transition-state theory on rev-vdW-DF2//r²SCAN+rVV10 run on amorphous SiO2 with 4.1 OH/nm², reaction O-H* + SiH(NMe2)3 → O-Si(NMe2)3* + H2 (SiH(NMe2)3 = tris(dimethylamino)silane), at a gas pressure of 10 Pa, in a 1.45 nm² simulation cell (remark: this method missed its lab check on sticking probabilities; one patch of a glass that a learned potential made; the slab has a lower form; with estimated vibrations) finished: log10[k(250 °C)/s⁻¹] for the adsorbed precursor state reacting = -1.9
r²SCAN+rVV10 run on clean TiN(100) surface, reaction MoCl5 → MoCl4* + Cl* at a full inhibitor layer of bis(dimethylamino)dimethylsilane (bound by SiMe2(NMe2)2 → SiC4H12N* + C2H6N*; 1.1 per nm²), less one molecule per cell,, 1.78 nm² supercell finished: partial charge of the reacting Ti atom at the transition state from Bader analysis = 1.92 e, partial charge of the reacting Mo atom at the transition state from Bader analysis = 1.36 e, partial charge of the reacting Cl atom at the transition state from Bader analysis = -0.69 e
rev-vdW-DF2//r²SCAN+rVV10 run on HfCp2Me2 adsorbed on bare Cu2O(111), non-dissociative adsorption, θ = 0.81 nm⁻² (remark: not checked against measurements; the surface is metastable, as it has a lower form; at best metastable, as a reacted form is lower in r2SCAN+rVV10) finished: ΔE_ads (negative means binding) = -1.48 eV
rev-vdW-DF2//r²SCAN+rVV10 run on O-covered Al(110) at a coverage of 4.4 O atoms/nm², starting from the clean surface, removal of one surface atom as AlO(g), 0.90 nm² surface cell (remark: not checked against measurements; a rebuilt layer, which a real surface needn't reach; an upper bound) finished: removal energy at the easiest site found, with any ligands taken from the surface = 5.80 eV
HSE06 on r²SCAN geometries run on non-crystalline In–Ga–Zn oxide with [In]:[Ga]:[Zn] = 1:3:2, H atom (of a hydroxyl; nearest O at 0.994 and 1.71 Å; its O has Ga at 1.84 Å (which has 4 O), Zn at 2.15 Å (4 O), In at 2.64 Å (5 O)) at interstitial H (charge -1; as a hydroxyl; nearest metals Ga at 2.3 Å, Zn at 2.6 Å, Ga at 2.7 Å, Zn at 2.9 Å and Zn at 3.3 Å) (remark: such values missed their lab check, which had only other elements; a learned potential made the glass; metals trap two of the electrons, and in HSE06 such forms are almost never as stable as charge +1) finished: ²H quadrupole coupling constant C_Q = 0.212 MHz, electric field gradient asymmetry parameter = 0.14
rev-vdW-DF2 with spin-orbit coupling run on 5-layer stack of BN in Ab Ba Ab Ba Ab stacking, stacking written from the bottom layer up, anion sites capitalized (remark: not checked against measurements) finished: E_CBM at M w.r.t. the vacuum above the top surface = -1.807 eV, wavefunction weight on layer 1 from the bottom at the conduction band edge E_c = 6 %, wavefunction weight on layer 2 from the bottom at the conduction band edge E_c = 25 %, wavefunction weight on layer 3 from the bottom at the conduction band edge E_c = 37 %, wavefunction weight on layer 4 from the bottom at the conduction band edge E_c = 25 %, wavefunction weight on layer 5 from the bottom at the conduction band edge E_c = 6 %
r²SCAN-D4/SMD//B3LYP-D4 with no outer waters run on [Ga(H2O)6]³⁺ + H3SiO4⁻ ⇌ [Ga(H3SiO4)(H2O)5]²⁺ + H2O in water, ligand, in any protonation state: silicate (remark: the same calculation in ωB97M-V/SMD missed its lab check; the method's mean absolute error on like measurements is 8.8 log units) finished: log10 of the stability constant at 25 °C = 20.3
ωB97M-V without VV10//ωB97X-D3(BJ) run on gaseous Ru(PMe3), name: (trimethylphosphine)ruthenium (remark: not checked against measurements) finished: isotropic static electronic polarizability = 19.3 Å3
r²SCAN+rVV10 run on Si0.5Ge0.5(100)-(2×1) with one H per dimer atom, etch step (*Ge)(*GeH)(*Si)SiF + HF(g) → (*Ge)(*Si)SiF2 + *GeH2 (HF breaking the Si-Ge dimer bond), Si site with initial d(Si–F) = 1.61 Å, d(Si–Si) = 2.36 Å, d(Si–Ge) = 2.39, 2.45 Å, 1.22 nm² supercell (remark: one random arrangement of the alloy) finished: r(Si-F) at the TS, bond formed = 2.05 Å, r(Ge-H) at the TS, bond formed = 2.09 Å, F-H separation at the saddle point (bond broken in the reaction) = 1.00 Å, Si-Ge separation at the saddle point (bond broken in the reaction) = 2.99 Å, lower bound on ν‡, the imaginary frequency at the saddle point = 259 1/cm
rev-vdW-DF2 run on carbon-depositing step CC(O)O* → CO2* + C* on the (111) face of iridium finished: stretched C–C distance of the dissociating bond in the transition state = 2.01 Å, magnitude of the TS imaginary frequency with the slab atoms held fixed = 366 1/cm, q_ads(TS), net Bader charge = -0.70 e, zero-point energy correction to the forward activation energy = -0.06 eV
r²SCAN + Landauer transport run on interstitial-site C at the 86° asymmetric boundary joining (8 -9 1 5) and (4 -3 -1 -15) grain surfaces in Ru (hcp), 84 sites prescreened with a machine-learned potential, this one at rank 8 from the most stable, 0.97 solute atoms per square nanometre (remark: this method missed its lab check on pure metals' clean boundaries) finished: impurity-induced excess boundary resistance (resistance × area) = 0.012 fΩ m², RA = 0.826 fΩ m², R̄ (incident from (8 -9 1 5) grain) = 54.6 %, R̄ (incident from (4 -3 -1 -15) grain) = 60.5 %, Landauer conductance per unit area = 0.6965 ×10¹⁵ S/m²
RPBE//rev-vdW-DF2 run on Rh2Si in Pnma, (011) surface, outer planes as cut: Si2/Rh2/Rh2/Rh2 at depths of 0.0/0.1/1.1/1.4 Å, axes: 5.5 × 3.9 × 7.4 Å (remark: not checked against measurements) finished: surface energy per unit area = 1.97 J m⁻²
HSE06 on r²SCAN geometries run on amorphous InGaZnO4 quenched at 3 K/ps, In atom (bonded to 6 O at 2.14 to 2.27 Å), sample 5, generated by quenching, no defect introduced (remark: such values missed their lab check, which had only other elements; a learned potential made the glass) finished: ¹¹⁵In NMR quadrupolar coupling parameter C_Q = 183 MHz
DD-r²SCAN run on monoclinic HfO2 in P21/c, Ta on Hf's site, net spin 1 μB at charge 0 and 2 μB at charge -1 (remark: the host also self-traps holes; such values missed their lab check) finished: vertical photoluminescence energy for hole capture at charge -1 = 4.69 eV, Franck-Condon photoionization energy for hole release from charge 0 = 6.42 eV
DFT (PBEsol) run on monoclinic (P21/c) ZrO2 with Mg on 3.12% of the cation sites and compensating vacancies on 1.56% of the O sites, clamped to the polar phase's (001) plane at -3% biaxial strain, in its own lowest orientation, one quasi-random Zr31MgO63 cell (remark: not checked against measurements) finished: average clamped static dielectric constant = 18.8, static permittivity normal to the film at fixed strain, with its long axis along the film's normal and its twofold axis in the film's plane = 16.3, mean electronic dielectric constant = 5.26, minimum principal static dielectric constant (clamped, constant strain) = 16.1, ε_2^S (static, ε_1^S ≤ ε_2^S ≤ ε_3^S, principal values) = 19.8, largest eigenvalue of the static dielectric tensor at fixed strain = 20.6
CCSD(T)//ωB97X-D3(BJ) run on gas-phase DI channel e⁻ + HfBr4 → 2e⁻ + HfBr3⁺ + Br (remark: not checked against measurements) finished: reaction threshold energy from thermochemistry at 0 K = 12.10 eV
HSE06 hybrid DFT run on interstitial H near the interface of Al2O3 on As-terminated In0.5Ga0.5As(001), d = 1.6 Å into In0.5Ga0.5As from interface #2, lower As-term. In0.5Ga0.5As(001) face/Al2O3, CN = 1 (As) for q = +1, CN = 1 (As) for q = -1 (remark: one site in one model) finished: total spin magnetic moment (q = +1) = 0.00 μ_B, shortest bond length of the H atom, to As, charge state +1 = 1.512 Å, intrinsic atomic orbital (IAO) partial charge of H in charge state +1 = 0.01 e
r²SCAN+rVV10 run on MgCl2(10-14), top Mg atom (originally bonded to 5 Cl) carrying 1 NH2 (the surface has 1 Cl fewer), 1.56 nm² cell finished: Bader charge of the Mg atom = 1.73 e, total Bader charge of the ligands = -0.82 e, outward shift of the Mg atom = -0.04 Å, shortest Mg-surface bond distance, d_min = 2.41 Å, number of surface bonds retained by the Mg atom = 4
transition-state theory on optB88-vdW//r²SCAN+rVV10 run on amorphous Al2O3 with 7.2 OH/nm², (dimethylamino)dimethyl(octyl)silane adsorbed, at a gas pressure of 10 Pa, in a 2.22 nm² simulation cell (remark: not checked against measurements; crowded by its periodic images; one patch of a glass that a learned potential made; the slab has a lower form) finished: log10(equilibrium coverage) of the molecularly adsorbed species at 250 °C, as a fraction of sites and with reactions neglected = -0.8
r²SCAN+rVV10 run on H-covered GaN(0001)-2×2 with N adatoms, neutral Zn atom on Ga's site, 1.05 nm² cell (remark: this method missed its lab check; includes a rearrangement of the surface; the polar slab has an unscreened field) finished: segregation energy from the fifth atomic layer to the top atomic layer (a site that bears an adatom) (negative if favourable) = -0.85 eV
LAK + Boltzmann transport with a constant mean free path run on tetragonal AlIr5Mg2B2 in P4/mbm, no. 127, geometry optimized at the r²SCAN level (remark: the same calculation in r2SCAN missed its lab check; so anisotropic that a polycrystal's value can lie far from the mean) finished: Hall carrier density at 295 K from the absolute value of the average Hall coefficient = 3.04 ×10²² cm⁻³, Hall mobility at 295 K normalized to a 1 nm mean free path = 1.33 cm² V⁻¹ s⁻¹
r²SCAN + a Boltzmann size-effect model run on bcc V, single-crystalline, (001) top surface, I ∥ [100], specularity parameter p = 0 at all surfaces (remark: the mean free path is too short for Boltzmann transport to be reliable) finished: ρ_film (5 nm, 295 K) = 33.4 μΩ·cm, ρ_film (10 nm, 295 K) = 31.3 μΩ·cm, ρ_film (20 nm, 295 K) = 30.4 μΩ·cm
PBE0-D3(BJ) run on gaseous B(OH)3 finished: μ = 0.00 D, ε_HOMO = -9.40 eV, calculated HOMO-LUMO energy gap = 9.02 eV, E_ZPVE = 129.8 kJ/mol, standard absolute molar entropy, 298 K = 270 J/(mol K), wavenumber of the strongest IR-active mode in the harmonic approximation = 1475 1/cm
r2SCAN meta-GGA run on the asymmetric 33.6° grain boundary (-2 -13 5)/(-3 -3 2) (Σ33) in L12 Al3Sc (remark: not checked against measurements; a lower structure may exist) finished: grain boundary energy = 1.21 J m⁻²
r2SCAN meta-GGA run on amorphous In-Ga-Zn oxide (In:Ga:Zn = 1:2:1), Ga atom (neighbours O at 1.80, 1.88, 1.88 and 1.89 Å; nearest metal Ga at 2.90 Å; 2.35 Å from the defect) at an O vacancy holding two H (charge +1; as H2; the missing O was bonded to 2 In, 1 Ga and 1 Zn; nearest metals Zn at 2.3 Å, In at 2.3 Å, In at 2.5 Å, Ga at 2.5 Å and In at 3.3 Å) (remark: not checked against measurements; a learned potential made the glass; this method's Ga and In couplings were 30 to 70% too small in two measured radicals; the isotropic part lacks core polarization; this form is never the stable one in HSE06) finished: Ga-69 isotropic HFCC = 76.1 MHz, smallest-magnitude ⁶⁹Ga A-tensor principal value = 70.5 MHz, ⁶⁹Ga HFC tensor principal value of intermediate magnitude = 71.3 MHz, principal value of A(⁶⁹Ga) with the largest magnitude = 86.4 MHz
rev-vdW-DF2 with HSE06 band edges run on B4C in Cm, P on C's site, on the 2a site with 6 B neighbours at a mean 1.74 Å, with the pure elements as reservoirs (remark: not checked against measurements) finished: defect formation energy at mid-gap = 1.46 eV, equilibrium charge state for a mid-gap Fermi level = 1 e
harmonic transition-state theory on RPBE//rev-vdW-DF2 run on AlCl3F* → AlCl2F* + Cl* on Al/Rh-terminated RhAl(110) finished: log10(k_f/s⁻¹) at 200 °C = 6.5, log10(k_f/s⁻¹) at 300 °C = 7.6, log10(k_f/s⁻¹) at 400 °C = 8.3, common logarithm of the rate constant of the back reaction in s⁻¹ per site, at 300 °C and unit coverages = 5.8
r²SCAN+rVV10 run on amorphous phase of Zn2SiO4, reaction Si-O + HF → Si-F + H-O of one molecule with one Si-O bond, at one typical 1.61 Å bond of the attacked SiO4 unit, leaving O shared by 1 Si and 2 Zn, its other bonds at 130° and 139° to this one (remark: this method missed its lab check on reaction energies; a learned potential made the glass; other bonds change too; the search is unsure in glasses with a metal; the molecule splits at another bond first; the attacked bond doesn't fully break) finished: ΔG_r (T = 25 °C, p_i = 1 bar for every gas) = 0.17 eV, ΔG_r (T = 400 °C, p_i = 1 bar for every gas) = 0.78 eV, ΔG_r (T = 900 °C, p_i = 1 bar for every gas) = 1.56 eV
HSE06 (relaxed in HSE06) run on F_O in amorphous In-Ga-Zn-O (In:Ga:Zn = 4:1:1), at an O site with original In–O bond lengths of 2.08, 2.12 and 2.13 Å, E_F at the CBM, referenced to ½F2 and ½O2 (remark: a learned potential made the glass; not checked against measurements; one site in one model) finished: E^f (q = +1) = -1.54 eV
r²SCAN+rVV10 run on 3R-MoS2 in R3m, no. 160, substitutional Si on the Mo site (remark: the spin is unsure) finished: unpaired-electron count n_unp at a net charge of 0 = 2, unpaired-electron count n_unp at a net charge of -1 = 1, unpaired-electron count n_unp at a net charge of -2 = 0.0, on-site magnetic moment of Si in the 0 charge state, integrated over the PAW sphere = 0.02 μ_B, on-site magnetic moment of Si in the -1 charge state, integrated over the PAW sphere = 0.01 μ_B
a collision-limit estimate on r²SCAN-D4//PBE0-D3(BJ) run on gas-phase reaction Y(nPr)Cl2 → YCl2 + nPr (remark: not checked against measurements) finished: log10 of an upper bound on the high-pressure rate constant in s⁻¹ at 200 °C = -9.5, log10 of an upper bound on the high-pressure rate constant in s⁻¹ at 300 °C = -4.4, log10 of an upper bound on the high-pressure rate constant in s⁻¹ at 400 °C = -0.9
r2SCAN meta-GGA run on cubic Rh in Fm-3m, no. 225, Sc substituting for Rh at the (111) coherent twin boundary finished: QTAIM charge of Sc in the site adjacent to the fault plane = 1.56 e, d_min(Sc–X) at the site nearest the fault plane, X = any neighboring atom = 2.71 Å, Bader charge on Sc in the bulk-like region far from the fault = 1.57 e, distance between Sc and its closest neighboring atom, far from the fault = 2.701 Å, relaxation volume far from the fault = 4.0 Å3